Simulation summary

At the r2SCAN+rVV10 level, rearranged bare monoclinic HfO2(001) after adsorption of 8.5 HF/nm² (lateral cell area of 1.05 nm²) (remark: a rebuilt layer, which a real surface needn't reach; from a provisional projection) shows a mean H-O ICOHP for added hydrogen bonded to 1 O of -9.14 eV and an ICOBI-derived mean bond order of H–O bonds formed by added H having 1 O in the first coordination shell of 0.75.

At the r2SCAN+rVV10 level, HF-dosed fluorinated α-Al2O3(0001), 15.3 bridging F/nm² before dosing and 1.5 HF/nm² adsorbed (lateral cell area of 1.37 nm²) (remark: a rebuilt layer, which a real surface needn't reach; from a provisional projection) shows a mean H-O ICOHP for added hydrogen bonded to 1 O of -9.21 eV and an ICOBI-derived mean bond order of H–O bonds formed by added H having 1 O in the first coordination shell of 0.77.

According to r2SCAN+rVV10, a rearranged model of OH-containing a-SiO2 with HCl adsorbed at an areal density of 4.1 nm⁻² (lateral cell area of 1.45 nm²) (remark: a rebuilt layer, which a real surface needn't reach; from a provisional projection; one patch of a glass that a learned potential made) has a mean H-O ICOHP for added hydrogen bonded to 1 O of -8.70 eV and an ICOBI-derived mean bond order of H–O bonds formed by added H having 1 O in the first coordination shell of 0.69.

At the r2SCAN+rVV10 level, an otherwise bare In2O3(111) slab in the bixbyite structure carrying 6.8 adsorbed HF per nm² (lateral cell area of 1.78 nm²) (remark: a rebuilt layer, which a real surface needn't reach; from a provisional projection) shows a mean H-O ICOHP for added hydrogen bonded to 1 O of -9.08 eV and an ICOBI-derived mean bond order of H–O bonds formed by added H having 1 O in the first coordination shell of 0.74.

At the r2SCAN+rVV10 level, a reconstructed fluorinated rutile TiO2(110) surface bearing both bridging and terminal F, with 1.7 HF adsorbed per nm² (lateral cell area of 1.15 nm²) (remark: a rebuilt layer, which a real surface needn't reach; from a provisional projection; sensitive to the slab's thickness) shows a mean H-O ICOHP for added hydrogen bonded to 1 O of -9.59 eV and an ICOBI-derived mean bond order of H–O bonds formed by added H having 1 O in the first coordination shell of 0.74.

At the r2SCAN+rVV10 level, hydroxylated wurtzite ZnO(0001) with 5.6 nm⁻² bridging OH, dosed to an adsorbed HCl coverage of 7.4 nm⁻² (lateral cell area of 1.08 nm²) (remark: a rebuilt layer, which a real surface needn't reach; from a provisional projection; the polar slab has an unscreened field) shows a mean H-O ICOHP for added hydrogen bonded to 1 O of -9.62 eV and an ICOBI-derived mean bond order of H–O bonds formed by added H having 1 O in the first coordination shell of 0.78.